Simulation summary

PBE+D4 run on trigonal selenium (Se) (P3221, trigonal), external pressure of 4 GPa (remark: doubtful: the gap is so narrow that the bands may be crossed or inverted) finished: calculated minimum direct energy gap = 0.156 eV [experiment: Se (β, P21/c) at ambient pressure: band gap = 1.74 eV]
GFN1-xTB (tight binding) run on orthorhombic ordered Ge0.625Si0.375 (Pmm2, orthorhombic), uniaxially strained by +0.75% along [100] finished: calculated minimum direct energy gap = 0.350 eV